DFT results

a-InGaZnO4 model prepared by cooling at 3 K/ps, O atom (bonded to 2 In, 1 Ga and 1 Zn; to 1 In, 1 Ga and 1 Zn without the defect; 2.49 Å from the defect) at interstitial H (charge -1; as H on metal; nearest metals Ga at 1.6 Å, Zn at 2.0 Å, Zn at 2.4 Å, Ga at 3.1 Å and Zn at 3.1 Å); r2SCAN (remark: not checked against measurements; a learned potential made the glass; usually not the lowest form at this charge; without the cell's charged background, about 0.2 eV higher per unit of positive charge; with the core hole its sign may differ); ΔEB(O 1s, initial state) with respect to the pristine-film O average 0.04 eV; ΔEB(O 1s, initial state) with respect to the same site in the defect-free cell -0.14 eV